Computed values

[DFT (r2SCAN)] PtNi2CuRu4 (P4mm): c33 = 317.8 GPa, c44 = 178.3 GPa, polycrystalline Poisson's ratio ν (Hill average) = 0.313, longitudinal wave speed c_L in a polycrystal = 5.803 km s⁻¹, polycrystalline transverse sound velocity = 3.029 km s⁻¹, θ_D^el = 431.3 K
[HSE06+D3] C18H16Cl2N4Pd (P-1), at 1 GPa: distance from chlorine to the furthest atom in its first coordination sphere = 2.293 Å, relative change in volume ΔV/V_0 = -6.598 %